DFT results

AlCl3 adsorbed on α-cristobalite SiO2(101) with 4.9 single silanols per nm², coverage 0.61 per nm², intact | r²SCAN+rVV10 | shortest bond from adsorbate Al to surface O 1.87 Å | shortest H···Cl hydrogen-bond distance (surface O-H donor) 2.30 Å | largest Al-Cl bond length change upon adsorption 0.077 Å
clean Ta(110), etch step HF(g) → F (on 3 Ta) + H (on 3 Ta) (HF breaking its H-F bond), 1.23 nm² supercell | rev-vdW-DF2//r²SCAN+rVV10 (remark: not checked against measurements) | reactant adsorption energy before reaction (negative means binding) -0.30 eV | E(product) − E(separated reactants) -2.82 eV